Computed values

bare monoclinic HfO2(001), etch step *HfF2 + HF(g) → *HfF2-F + H (on 1 O) (HF splitting its H-F bond; once the site has reacted with 2 HF), 1.06 nm² cell by r2SCAN+rVV10 (remark: the product is barely a minimum; the surface is metastable, as it has a lower form) -> new hafnium–fluorine bond length in the product 2.22 Å
gas-phase reaction AsCl3 + HF → AsFCl2 + HCl by PBE0-D3(BJ) -> 298 K reaction enthalpy 8.2 kJ mol⁻¹, reaction entropy change at 298 K, 1 bar 10 J/(mol K)
the sublimation Nb2Br10(s) → Nb2Br10(g), molecular crystal, space group P-1, 1 formula unit per primitive cell by rev-vdW-DF2 (remark: this method missed its lab check on differences between like compounds; probably too high, as the crystal has no thermal expansion or disorder) -> Δ_subS at 298 K and 1 bar 216 J/(mol K)
gaseous Ru(dmbd)⁻, doublet, anion of: (2,3-dimethylbutadiene)ruthenium by B2GP-PLYP-D3(BJ)//ωB97X-D3(BJ) -> change in electronic energy from doublet to quartet 0.60 eV